DFT results

Q: What does r2SCAN+rVV10 give for dimethylbis(methylcyclopentadienyl)hafnium adsorbed on amorphous MoO<sub>3</sub>, OH coverage 4.1 nm⁻² (native MoOx model) (lateral cell area: 1.46 nm²) (remark: not checked against measurements; one patch of a glass that a learned potential made)?
A: The molecular ΔE<sub>ads</sub> (negative for binding) is -0.99 eV.

Q: What does r2SCAN+rVV10 give for bis(ethylcyclopentadienyl)ruthenium adsorbed on a full inhibitor layer of butanethiol (bound by BuSH → C4H9S* + ½ H2; 7.0 per nm²) on clean Rh(111) (lateral cell area: 0.99 nm²) (remark: not checked against measurements; r2SCAN+rVV10's magnetism here may be an artefact)?
A: The molecular ΔE<sub>ads</sub> (negative for binding) is -0.61 eV.

Q: What does optB88-vdW//r2SCAN+rVV10 give for MoF6 adsorbed on a full inhibitor layer of pyridine (bound by pyridine → C5H4N* + ½ H2; 4.6 per nm²) on bare Mo(110) (1.54 nm² cell) (remark: not checked against measurements; the adsorbed precursor is ionized, so this holds only at about one per cell)?
A: The molecular ΔE<sub>ads</sub> (negative for binding) is -2.28 eV.

Q: What does rev-vdW-DF2//r2SCAN+rVV10 give for dicarbonyl(cyclopentadienyl)cobalt adsorbed on a full inhibitor layer of aniline (bound by aniline → C6H6N* + ½ H2; 2.0 per nm²), less one molecule per cell, on clean Co(0001) (lateral cell area: 1.47 nm²) (remark: not checked against measurements)?
A: The molecular ΔE<sub>ads</sub> (negative for binding) is -2.72 eV.

Q: What does rev-vdW-DF2//r2SCAN+rVV10 give for bis(cyclopentadienyl)dimethylhafnium adsorbed on a full inhibitor layer of acetylacetone (enol) (bound by Hacac → C5H7O2* + ½ H2; 2.5 per nm²) on clean Ru(0001) (lateral cell area: 1.57 nm²) (remark: not checked against measurements)?
A: The molecular ΔE<sub>ads</sub> (negative for binding) is -0.81 eV.

Q: What does optB88-vdW//r2SCAN+rVV10 give for tetrakis(dimethylamido)hafnium adsorbed on a full inhibitor layer of (dimethylamino)trimethylsilane (bound by SiMe3(NMe2) + H* → SiC3H9* + C2H7N; 3.3 per nm²) on Si0.5Ge0.5(100), with OH on each dimer's Si and H on its Ge, on alternate sides of the row (1.22 nm² cell) (remark: not checked against measurements; one random arrangement of the alloy)?
A: The molecular ΔE<sub>ads</sub> (negative for binding) is -0.82 eV.

Q: What does rev-vdW-DF2//r2SCAN+rVV10 give for bis(ethylcyclopentadienyl)ruthenium adsorbed on a full inhibitor layer of aniline (bound by aniline → C6H6N* + H*; 1.4 per nm²), less one molecule per cell, on dried amorphous SiO2, with strained, exposed Si and 1.4 free OH per nm² (1.45 nm² cell) (remark: not checked against measurements; crowded by its periodic images; one patch of a glass that a learned potential made; the slab has a lower form)?
A: The molecular ΔE<sub>ads</sub> (negative for binding) is -1.00 eV.

Q: What does HSE06-D3(BJ)//r2SCAN+rVV10 give for MoCl5 adsorbed on a full inhibitor layer of bis(dimethylamino)dimethylsilane (bound by SiMe2(NMe2)2 + H* → SiC4H12N* + C2H7N; 2.0 per nm²) on β-Si<sub>3</sub>N<sub>4</sub>(0001) with 6.0 × 10¹⁴ cm⁻² OH and 6.0 × 10¹⁴ cm⁻² NH (lateral cell area: 1.50 nm²) (remark: not checked against measurements; the slab has a lower form)?
A: The molecular ΔE<sub>ads</sub> (negative for binding) is -0.59 eV.

Task: estimate the optB88-vdW//r2SCAN+rVV10 result for bis(ethylcyclopentadienyl)ruthenium adsorbed on a full inhibitor layer of imidazole (bound by imidazole → C3H3N2* + ½ H2; 6.1 per nm²) on bare Cu(111) (1.48 nm² cell) (remark: not checked against measurements).
Answer: molecular ΔE<sub>ads</sub> (negative for binding) -0.84 eV

Q: What does optB88-vdW//r2SCAN+rVV10 give for H2 adsorbed on disordered RuO2 layer on Ru(0001), with 3.8 OH per nm² (a model of ruthenium's native oxide), carrying the product of O-H* + Ru(tmm)(CO)3 → O-Ru(CO)3(tmm·H)* (lateral cell area: 1.57 nm²) (remark: not checked against measurements; its electronic state is in doubt; one patch of a glass that a learned potential made; the reference surface relaxed to a lower form)?
A: The molecular ΔE<sub>ads</sub> (negative for binding) is -0.12 eV.

Task: estimate the r2SCAN+rVV10 result for H2 adsorbed on hydroxylated monoclinic ZrO2(-111), with 4.5 bridging OH per nm², carrying the product of O-H* + Ru(PhEt)(Et-chd) → O-Ru(PhEt)(Et-chd·H)* (lateral cell area: 1.33 nm²) (remark: not checked against measurements).
Answer: molecular ΔE<sub>ads</sub> (negative for binding) -0.25 eV

Task: estimate the rev-vdW-DF2//r2SCAN+rVV10 result for MoO2Cl2 adsorbed on a full inhibitor layer of (dimethylamino)trimethylsilane (bound by SiMe3(NMe2) + H* → SiC3H9* + C2H7N; 2.3 per nm²) on hydroxylated rutile SnO<sub>2</sub>(110), with 4.7 terminal OH and 4.7 bridging OH per nm² (lateral cell area: 1.29 nm²) (remark: not checked against measurements; sensitive to the slab's thickness).
Answer: molecular ΔE<sub>ads</sub> (negative for binding) -0.21 eV